Computed values

formula; symmetry; system; functional; remark; result
ZrTa2MoS8; Pmm2; neutral Ta vacancy (site 2 of 2), 24-atom cell; r2SCAN meta-GGA; doubtful: the cell, or its vacuum, may be too small for this result; "electronic DOS in a window of about ±0.4 eV centered on the Fermi energy 0.299 states/eV per atom; DOS spin polarization near EF 25.04 %; total spin magnetic moment of the cell 2.997 Bohr magnetons; maximum local spin moment 0.504 Bohr magnetons"
LiGaS2; I-42d; -; r2SCAN meta-GGA; -; "strong-absorption onset (α = 10 μm⁻¹) 4.235 eV; reflectivity at 589 nm 15.87 %; refractive index at a wavelength of 589 nm 2.325; extinction coefficient κ (λ = 589 nm) 0.000; refractive index at a wavelength of 193 nm 2.604; extinction coefficient κ (λ = 193 nm) 1.588"
OsCl4; Cmmm; V substituting for Os, 1 in 6; r2SCAN+D3(BJ); -; "theoretical maximum bandgap in the neighbourhood of the Fermi energy 0.493 eV; theoretical energy of the lowest unoccupied state relative to the highest occupied state 0.493 eV"
monoclinic Br2CdFTl; P2_1/m; nanosheet, 2 layers; rev-vdW-DF2; -; cleavage energy Ecl 0.21 J/m²